Calculated properties

β-gallia, Ti_Ga center, in its lowest form at each charge / r²SCAN (remark: not checked against measurements) / P_min (q = +1, EF at VBM), lowest principal value of the elastic dipole tensor Pij (P > 0 for expansion) 0.7 eV / middle of the three eigenvalues of the elastic dipole P, charge state q = +1, Fermi level pinned at the VBM, P > 0 for expansion 1.5 eV / P1 in the +1 charge state for EF = Ev (elastic dipole principal values ordered P1 ≥ P2 ≥ P3, positive for dilatation of the crystal) 2.1 eV
sinoite (disilicon dinitride oxide), Sb_Si center, in its lowest form at each charge / HSE (remark: not checked against measurements) / P_min (q = +1, EF at VBM), lowest principal value of the elastic dipole tensor Pij (P > 0 for expansion) 4.8 eV / middle of the three eigenvalues of the elastic dipole P, charge state q = +1, Fermi level pinned at the VBM, P > 0 for expansion 6.3 eV / P1 in the +1 charge state for EF = Ev (elastic dipole principal values ordered P1 ≥ P2 ≥ P3, positive for dilatation of the crystal) 7.9 eV
α-aluminium oxide [#167], Li_Al center, in its lowest form at each charge / DD-r2SCAN (remark: not checked against measurements) / P_min (q = 0), lowest principal value of the elastic dipole tensor Pij (P > 0 for expansion) -3.0 eV / P2 (q = 0), elastic dipole tensor eigenvalue with P1 ≤ P2 ≤ P3 (positive for expansion) 7.5 eV / largest principal value of the elastic dipole tensor in charge state 0 (positive for lattice expansion) 14.2 eV
4H-carborundum, W_i center, in the lowest form on its migration path / r²SCAN (remark: a rival form or path lies close; not checked against measurements) / P_min (q = 0), lowest principal value of the elastic dipole tensor Pij (P > 0 for expansion) 7.4 eV / P2 (q = 0), elastic dipole tensor eigenvalue with P1 ≤ P2 ≤ P3 (positive for expansion) 29.3 eV / largest principal value of the elastic dipole tensor in charge state 0 (positive for lattice expansion) 29.3 eV
2H-aluminium nitride, H_i-Li_Al pair, in its lowest form at each charge / HSE (remark: not checked against measurements) / P_min (q = -1, EF at VBM), lowest principal value of the elastic dipole tensor Pij (P > 0 for expansion) 1.4 eV / middle of the three eigenvalues of the elastic dipole P, charge state q = -1, Fermi level pinned at the VBM, P > 0 for expansion 10.5 eV / P1 in the -1 charge state for EF = Ev (elastic dipole principal values ordered P1 ≥ P2 ≥ P3, positive for dilatation of the crystal) 10.5 eV
wurtzite gallium(III) nitride, Mn_Ga center, in its lowest form at each charge / r²SCAN (remark: not checked against measurements) / P_min (q = -1, EF at VBM), lowest principal value of the elastic dipole tensor Pij (P > 0 for expansion) 3.8 eV / middle of the three eigenvalues of the elastic dipole P, charge state q = -1, Fermi level pinned at the VBM, P > 0 for expansion 3.8 eV / P1 in the -1 charge state for EF = Ev (elastic dipole principal values ordered P1 ≥ P2 ≥ P3, positive for dilatation of the crystal) 6.7 eV
diamond cubic elemental silicon, N_i-N_Si pair, in its lowest form at each charge / HSE / P_min (q = 0), lowest principal value of the elastic dipole tensor Pij (P > 0 for expansion) -22.4 eV / P2 (q = 0), elastic dipole tensor eigenvalue with P1 ≤ P2 ≤ P3 (positive for expansion) -9.6 eV / largest principal value of the elastic dipole tensor in charge state 0 (positive for lattice expansion) -5.3 eV
rutile germanium oxide, Ga_Ge center, in its lowest form at each charge / HSE (remark: not checked against measurements) / P_min (q = -1, EF at VBM), lowest principal value of the elastic dipole tensor Pij (P > 0 for expansion) 2.0 eV / middle of the three eigenvalues of the elastic dipole P, charge state q = -1, Fermi level pinned at the VBM, P > 0 for expansion 6.2 eV / P1 in the -1 charge state for EF = Ev (elastic dipole principal values ordered P1 ≥ P2 ≥ P3, positive for dilatation of the crystal) 7.4 eV
rhombohedral perovskite lanthanum aluminum oxide, H_i-H_i pair, in its lowest form at each charge / DD-r2SCAN (remark: rough, as the host's stress is far from linear; not checked against measurements) / P_min (q = +2, EF at VBM), lowest principal value of the elastic dipole tensor Pij (P > 0 for expansion) 3.6 eV / middle of the three eigenvalues of the elastic dipole P, charge state q = +2, Fermi level pinned at the VBM, P > 0 for expansion 5.8 eV / P1 in the +2 charge state for EF = Ev (elastic dipole principal values ordered P1 ≥ P2 ≥ P3, positive for dilatation of the crystal) 21.5 eV
beta-Si3N4 [P63/m], interstitial Pt, in its lowest form at each charge / DD-r2SCAN (remark: the supercell may bias an open shell's anisotropy; not checked against measurements) / P_min (q = +1, EF at VBM), lowest principal value of the elastic dipole tensor Pij (P > 0 for expansion) 0.6 eV / middle of the three eigenvalues of the elastic dipole P, charge state q = +1, Fermi level pinned at the VBM, P > 0 for expansion 3.6 eV / P1 in the +1 charge state for EF = Ev (elastic dipole principal values ordered P1 ≥ P2 ≥ P3, positive for dilatation of the crystal) 14.1 eV
hexagonal La2O3 [P-3m1], Mn on La's site, in its lowest form at each charge / r²SCAN (remark: the supercell may bias an open shell's anisotropy; not checked against measurements) / P_min (q = +2, EF at VBM), lowest principal value of the elastic dipole tensor Pij (P > 0 for expansion) -6.1 eV / middle of the three eigenvalues of the elastic dipole P, charge state q = +2, Fermi level pinned at the VBM, P > 0 for expansion -6.0 eV / P1 in the +2 charge state for EF = Ev (elastic dipole principal values ordered P1 ≥ P2 ≥ P3, positive for dilatation of the crystal) 8.1 eV
cubic yttrium(III) oxide [#206], v_Y center, in its lowest form at each charge / HSE (remark: not checked against measurements) / P_min (q = -3, EF at VBM), lowest principal value of the elastic dipole tensor Pij (P > 0 for expansion) 9.7 eV / middle of the three eigenvalues of the elastic dipole P, charge state q = -3, Fermi level pinned at the VBM, P > 0 for expansion 9.7 eV / P1 in the -3 charge state for EF = Ev (elastic dipole principal values ordered P1 ≥ P2 ≥ P3, positive for dilatation of the crystal) 20.5 eV
C54 TiSi2 [Fddd], Ge on Ti's site / r²SCAN (remark: not checked against measurements) / lowest eigenvalue of the elastic dipole tensor (positive for lattice expansion) -0.4 eV / middle principal value of the elastic dipole tensor Pij (positive = expands the crystal) 3.9 eV / largest principal value of the elastic dipole tensor (positive for lattice expansion) 13.2 eV
cuprite dicopper oxide, H_i-H_i pair, in its lowest form at each charge / DD-r2SCAN (remark: the supercell may bias an open shell's anisotropy; not checked against measurements) / P_min (q = +1, EF at VBM), lowest principal value of the elastic dipole tensor Pij (P > 0 for expansion) 9.1 eV / middle of the three eigenvalues of the elastic dipole P, charge state q = +1, Fermi level pinned at the VBM, P > 0 for expansion 9.6 eV / P1 in the +1 charge state for EF = Ev (elastic dipole principal values ordered P1 ≥ P2 ≥ P3, positive for dilatation of the crystal) 11.5 eV
CuAu-I ordered InGaAs2 [P-4m2], interstitial Li, an ordered alloy, in the lowest form on its migration path / HSE (remark: a rival form or path lies close; not checked against measurements) / P_min (q = +1, EF at VBM), lowest principal value of the elastic dipole tensor Pij (P > 0 for expansion) 2.5 eV / middle of the three eigenvalues of the elastic dipole P, charge state q = +1, Fermi level pinned at the VBM, P > 0 for expansion 4.6 eV / P1 in the +1 charge state for EF = Ev (elastic dipole principal values ordered P1 ≥ P2 ≥ P3, positive for dilatation of the crystal) 4.6 eV
fluorite calcium difluoride, H_i-F_i pair, in its lowest form at each charge / HSE (remark: not checked against measurements) / P_min (q = 0), lowest principal value of the elastic dipole tensor Pij (P > 0 for expansion) 3.2 eV / P2 (q = 0), elastic dipole tensor eigenvalue with P1 ≤ P2 ≤ P3 (positive for expansion) 6.5 eV / largest principal value of the elastic dipole tensor in charge state 0 (positive for lattice expansion) 6.5 eV